First-principles data

optB88-vdW run on ZrHfO4 in I41/a, [001] axis strained uniaxially by +1.6% (remark: doubtful) finished: hole mass (harmonic mean over directions) = 1.302 m_e